Computed values

GaAl5 [P-3m1], In substituting for Ga, 1 in 4 / r2SCAN / ΔE$_{sub}$: 0.5 eV
Ta$_5$Al$_3$ [#65], point defect In$_{\mathrm{Al}}$ (next to 4 Al and 8 Ta), 1 in 12 / PBEsol / ΔE$_{sub}$: 0.9 eV
Ag$_2$AlAsS$_4$ [#1], point defect Zn$_{\mathrm{As}}$, 1 in 4 / LDA (remark: doubtful: it includes the strain energy of another functional's geometry) / ΔE$_{sub}$: -1.2 eV
LaRh$_2$GaGe [#107], point defect Cu$_{\mathrm{Ga}}$, 1 in 5 / r2SCAN+SOC (remark: doubtful: it includes the strain energy of another functional's geometry) / ΔE$_{sub}$: 1.4 eV
YTi$_2$Co$_3$ [#123], vanadium atom occupying a titanium lattice site, 1 in 8 / PET-OMat-S (machine-learned potential) / ΔE$_{sub}$: 0.7 eV
Y$_3$RhSi$_3$ [#2], point defect Bi$_{\mathrm{Si}}$ (next to 1 Rh, 1 Si and 7 Y), 1 in 12 / MACE-MPA-0 (machine-learned potential) / ΔE$_{sub}$: 0.8 eV
Ba$_3$Zn$_2$P$_4$ [#12], point defect Ga$_{\mathrm{Zn}}$, 1 in 8 / vdW-DF2 (remark: doubtful: it includes the strain energy of another functional's geometry) / ΔE$_{sub}$: 0.4 eV
rock-salt zinc(II) oxide, point defect Cd$_{\mathrm{Zn}}$, 1 in 16 / r2SCAN+rVV10 / ΔE$_{sub}$: 1.1 eV
Pt$_3$Ni$_3$Ge$_2$Si$_4$ [#25], point defect Ga$_{\mathrm{Si}}$ (site 3 of 4), 1 in 16 / PET-OMat-S (machine-learned potential) / ΔE$_{sub}$: -0.1 eV
YPdGe$_2$ [#11], point defect Hf$_{\mathrm{Y}}$, 1 in 8 / PBEsol / ΔE$_{sub}$: 1.6 eV
La2Cd2PSbO2 [P4mm], S substituting for O, 1 in 8 / r2SCAN (remark: doubtful) / ΔE$_{sub}$: 3.5 eV
Pb$_8$Se$_5$Te$_3$ [#12], point defect S$_{\mathrm{Te}}$ (site 1 of 2), 1 in 9 / PBEsol / ΔE$_{sub}$: -0.2 eV
pyrite-type lead(IV) oxide, point defect Hf$_{\mathrm{Pb}}$, 1 in 8 / SevenNet-l3i5 (machine-learned potential) / ΔE$_{sub}$: -7.5 eV
Hf$_2$CrB$_6$ [#162], point defect Zr$_{\mathrm{Hf}}$, 1 in 6 / PBEsol / ΔE$_{sub}$: 0.1 eV
Ti$_6$CuAl$_5$ [#65], point defect Hf$_{\mathrm{Ti}}$ (next to 6 Al, 2 Cu and 4 Ti), 1 in 18 / HSE06 (remark: doubtful: it includes the strain energy of another functional's geometry) / ΔE$_{sub}$: 0.3 eV
SrCuF$_4$ [#140], point defect Cl$_{\mathrm{F}}$, 1 in 16 / PBEsol / ΔE$_{sub}$: 2.2 eV
Ag$_2$CdSnSe$_4$ [#121], point defect Te$_{\mathrm{Se}}$, 1 in 20 / r2SCAN+D3(BJ)-ATM (remark: doubtful: it includes the strain energy of another functional's geometry) / ΔE$_{sub}$: 0.4 eV
Ti4SnBiN2 [P-6m2], Sb substituting for Bi, 1 in 4 / rev-vdW-DF2 (remark: doubtful: it includes the strain energy of another functional's geometry) / ΔE$_{sub}$: -0.6 eV
C14 TaCo2 [P63/mmc], Zr substituting for Co (site 1 of 2), 1 in 24 / HSE06 (remark: doubtful: it includes the strain energy of another functional's geometry) / ΔE$_{sub}$: 0.1 eV
MgYRh [#62], point defect Ag$_{\mathrm{Mg}}$, 1 in 8 / MACE-MPA-0 (machine-learned potential) / ΔE$_{sub}$: 0.3 eV
La$_3$IrPt$_2$ [#12], point defect Ag$_{\mathrm{Pt}}$ (site 2 of 2), 1 in 12 / r2SCAN (remark: doubtful) / ΔE$_{sub}$: 2.2 eV
Zr$_4$S$_5$SeTe$_2$ [#6], point defect As$_{\mathrm{S}}$ (site 5 of 5), 1 in 15 / optB88-vdW (remark: doubtful: it includes the strain energy of another functional's geometry) / ΔE$_{sub}$: 2.2 eV
Rh$_2$WO$_6$ [#136], point defect Cr$_{\mathrm{W}}$, 1 in 4 / MS0 (remark: doubtful: it includes the strain energy of another functional's geometry) / ΔE$_{sub}$: 1.2 eV
La$_3$Al$_2$O$_7$ [#139], point defect Pb$_{\mathrm{Al}}$, 1 in 8 / r2SCAN+rVV10 / ΔE$_{sub}$: 7.7 eV